Simulation summary

Q: What does rev-vdW-DF2 give for TaNbSeSTe2 (space group P3m1) (at 8 GPa)?
A: The average volume per atom is 21.0 Å³ per atom.

Task: estimate the SCAN result for N2O3Si3 (space group No. 36) (remark: doubtful).
Answer: reciprocal of the direction-averaged inverse hole effective mass 1.579 mₑ

Task: estimate the PBE+D3(BJ) result for BaNa2S2 (space group No. 164) (fixed BaAg2S2 cell) (remark: doubtful: the cell isn't fully relaxed).
Answer: reciprocal of the direction-averaged inverse hole effective mass 0.819 mₑ

Q: What does GGA-PBE give for GeNdSi (space group No. 74) (-4.5% biaxial (001) strain at constant perpendicular cell length)?
A: The ⟨dNN⟩ is 2.599 Å, the shortest Si nearest-neighbour distance is 2.300 Å and the longest Si–neighbour distance in the first coordination sphere is 2.414 Å.